Computed values

formula	space group	system	method	result
SiGeO₄	Pmma, no. 51	2/2 superlattice	LDA	Ge–neighbour distance averaged over the 4 closest atoms 1.703 angstrom
Si₆GeCSn₄	Pm, no. 6	1/1 superlattice	PBEsol	Ge–neighbour distance averaged over the 4 closest atoms 2.424 angstrom; C–neighbour distance averaged over the 4 closest atoms 2.090 angstrom